| compound | symmetry | system | lab value | method | remark | result |
|---|---|---|---|---|---|---|
| IrCo2 | C2/m | - | - | TM | - | magnetic moment 1.3 μB/atom |
| gamma-InSe | R3m | Pd replacing Se (site 1 of 2), 7.14% Pd-doped | undoped InSe (γ, R3m): band gap = 1.25 eV (single crystal, 298 K, PL peak energy, exfoliated multilayer flake about 20 nm thick, photoluminescence) | BEEF-vdW | - | theoretical maximum gap around the Fermi energy 0.903 eV; theoretical ε(lowest unoccupied) − ε(highest occupied) 0.903 eV |
| La2Pd4ZnAl3 intermetallic | C222 | - | - | rev-vdW-DF2 | - | near-Fermi-level density of states (DOS, window half-width ≈ 0.4 eV) 0.675 states/eV per atom |
| ZrPt4Hg3Au | Fmm2 | - | - | r2SCAN meta-GGA | doubtful: the cell and its end members may not have kept one structure | E_mix (ref. ZrPt4Au4 and ZrPt4Hg4, both I4/mmm) -1.841 meV/atom |
| Al2VO5 | Cmcm | (001) surface, 14.3 Å film | - | HSE06 hybrid DFT | - | magnetic moment 0.1 μB/atom |
| Ta2Nb4As3P3 | C2 | neutral As-on-Nb antisite (site 3 of 3), 36-atom cell, from the pure elements | - | DFT (PBEsol) | - | E_f 4.5 eV |
| Ga2Ag2SSe3 | C2 | (100) surface plane, 10.9 Å thick film | - | r2SCAN meta-GGA | - | ionisation energy 6.3 eV |
| Ti5Co2 | P-1 | Ta substituting for Ti (12-fold site), 1 in 20 | - | HSE06 hybrid DFT | - | near-Fermi-level density of states (DOS, window half-width ≈ 0.4 eV) 0.394 states/eV per atom |
| SrMg5In2 intermetallic | Immm | - | - | PET-OMat-S (machine-learned potential) | doubtful: it relaxed to a cell whose proportions differ from the given one's by over 8% | E_form -0.2 eV/atom |
| mercury thallium chloride HgTlCl | - | (100)-cut slab, about 9 Å thick, orientation given in the ordered crystal's axes, with fluorine in place of the outermost chlorine | - | HSE06 hybrid DFT | - | electron affinity χ 3.3 eV |
| calcium scandium platinum silicide Ca2ScPt4Si3 | C222 | neutral vacancy on the Si sublattice (8-fold site), 30-atom simulation cell | - | HISS | - | near-Fermi-level density of states (DOS, window half-width ≈ 0.4 eV) 0.424 states/eV per atom |
| TlCoF6 | R-3 | Ir substituting for Co, 1 in 4 | - | vdW-DF-C09 | - | near-Fermi-level density of states (DOS, window half-width ≈ 0.4 eV) 0.531 states/eV per atom; spin polarization near the Fermi level -78.91 %; cell spin magnetic moment 11.87 μ_B; largest atomic spin magnetic moment 2.918 μ_B |
| W3TaS3Se5 | Pm | neutral vacancy on the S sublattice (site 1 of 3), 24-atom supercell, referenced to the pure elements | - | DFT-LDA | doubtful: it includes the strain energy of another functional's geometry | E_f 3.7 eV |
| β1-UK2F6 | - | (10-10) surface plane, 22.7 Å thick film | - | HISS | - | electron affinity χ 1.0 eV |
| Y3Ir2AgIn3 intermetallic | P-62m | (10-10) surface plane, 19.7 Å thick film | - | DFT (PBEsol) | - | work function 3.4 eV |
| GeSi6 | I41/amd | Ga substituting for Si (site 1 of 3), 4.17% Ga | - | DFT (PBEsol) | - | theoretical ε(lowest unoccupied) − ε(highest occupied) 0.000 eV |
| SnSi3CGe3 | R3m | (11-20) surface plane, 7.6 Å thick film | - | DFT-LDA | - | near-Fermi-level density of states (DOS, window half-width ≈ 0.2 eV) 0.217 states/eV per atom |
| titanium nickel phosphide Ti4Ni2P3 | Amm2 | neutral vacancy on the Ti sublattice (site 2 of 3), 36-atom simulation cell | - | r2SCAN meta-GGA | - | near-Fermi-level density of states (DOS, window half-width ≈ 0.4 eV) 0.609 states/eV per atom |
| vanadium indium fluoride VInF3 | C2/m | - | - | PBEsol+DMFT | - | largest long-lived d-shell local moment in the paramagnetic state 2.943 μ_B; maximum instantaneous local moment of a d shell 2.996 μ_B |
| Fe2Co3Ni2 intermetallic | C2/m | - | - | MACE-MPA-0 (machine-learned potential) | without LO-TO splitting | ω_max(Γ) 229 cm-1 |
| zirconium molybdenum oxide ZrMoO5 | C2/c | H replacing O (site 2 of 3), substitution level 1/20 | - | PBEsol+DMFT | - | largest long-lived d-shell local moment in the paramagnetic state 0.895 μ_B; maximum instantaneous local moment of a d shell 1.699 μ_B |
| ZrTiPd2 intermetallic | - | (110)-cut slab, about 13 Å thick, orientation given in the ordered crystal's axes, with zinc in place of the outermost palladium | - | vdW-DF-cx | - | magnetic moment 0.2 μB/atom |
| ZrPd5Zn4 intermetallic | P4/mmm | In replacing Zn (site 2 of 2), substitution level 1/16 | - | r2SCAN meta-GGA | - | unit cell dimension a 3.041 angstrom; lattice parameter c 16.16 angstrom; mean distance between the dopant and its 8 nearest neighbours 2.703 angstrom; ΔV_atom/V_atom 1.303 % |
| IrPd3Al4 intermetallic | R3 | In replacing Al (next to 6 Al, 2 Ir and 5 Pd), substitution level 1/16 | - | OFR2 | - | near-Fermi-level density of states (DOS, window half-width ≈ 0.4 eV) 0.383 states/eV per atom |
| BaAu4In6 intermetallic | P-6m2 | neutral Au-on-In antisite (11-fold site), 33-atom simulation cell | - | r2SCAN meta-GGA | - | average outward breathing displacement of the defect's nearest neighbours -0.039 angstrom; largest displacement magnitude among host-lattice atoms 0.132 angstrom |
| manganese palladium telluride MnPdTe4 | - | (010)-cut slab, thickness ≈ 8 Å, indexed as {11-20} in the underlying hexagonal cell, Fe substituted for the outermost Mn | - | HSE06 hybrid DFT | - | theoretical electronic band gap 0.0 eV |
| CaLaBi6 intermetallic | P4/mmm | As replacing Bi (next to 8 Bi and 4 Ca), substitution level 1/24 | - | DFT-LDA | doubtful: it includes the strain energy of another functional's geometry | ΔE_sub 0.1 eV |
| Au3CuIn intermetallic | Pmmn | (001) surface plane, 15.6 Å thick film | - | HISS | - | theoretical electronic band gap 0.0 eV |
| Sc2SbTe | R-3m | neutral Sc vacancy, 28-atom cell | - | OFR2 | - | near-Fermi-level density of states (DOS, window half-width ≈ 0.4 eV) 0.430 states/eV per atom |
| Ga3In2AsSb4 | Imm2 | - | - | r2SCAN0 | - | theoretical maximum gap around the Fermi energy 1.093 eV; theoretical ε(lowest unoccupied) − ε(highest occupied) 1.093 eV |
| ScTiNi intermetallic | P-62m | (10-10) surface plane, 9.1 Å thick film | - | SevenNet-0 (machine-learned potential) | - | surface energy 1.8 J m⁻² |
| copper tin phosphide Cu2SnP2 | P-3m1 | (11-20) surface plane, 5.7 Å thick film | - | HSE06 hybrid DFT | - | theoretical electronic band gap 0.0 eV |